α-quartz SiO2(0001) (9.7 geminal Si–OH per nm²) modified with HCl at 4.2 nm⁻², recoil ejection of H2O from the surface, individual trajectory after a 7.016 eV surface-normal kick toward the vacuum on H2O as a whole, linked to the slab by 1 O–Si bond, its O located 3.30 Å below the uppermost atom, 1.44 nm² cell at 0 K by r2SCAN molecular dynamics (remark: may be off, as the trajectory didn't conserve energy well) => magnetic moment enclosed by the atom-centred spheres of the H2O at a simulation time of 6.47 fs 0.00 μB, magnetic moment enclosed by the atom-centred spheres of the H2O at a simulation time of 14.95 fs 0.00 μB, magnetic moment enclosed by the atom-centred spheres of the H2O at a simulation time of 33.98 fs 0.00 μB, magnetic moment enclosed by the atom-centred spheres of the H2O at a simulation time of 121.77 fs 0.00 μB, magnetic moment enclosed by the atom-centred spheres of the H2O at a simulation time of 147.99 fs 0.00 μB, magnetic moment enclosed by the atom-centred spheres of the H2O at a simulation time of 173.53 fs 0.00 μB